| Compound | Symmetry | Theory | Volume [A^3/atom] |
|---|---|---|---|
| HfTiSi2 | Cmmm | PBEsol | 15.7 |